DFT results

crystal & symmetry & system & method & result \\
\hline
Hf2V & C2/m & - & r²SCAN & volume 19.3 Å³/atom \\
Ba2Ag4InGe3 & P-4m2 & on the lattice of Ba2Ag4InSn3 & r²SCAN & bulk modulus 32 GPa \\
tetragonal NiCoFe$_{2}$Pd & P4mm & - & PBEsol & density of states within about 0.2 eV of the Fermi level 0.958 states/eV per atom; spin polarisation near the Fermi level -62.23 %; largest spin moment on one atom 2.897 μB \\
tetragonal V$_{5}$Zr$_{4}$ & I4/mmm & spin-unpolarized & r²SCAN & density of states within about 0.4 eV of the Fermi level 1.458 states/eV per atom \\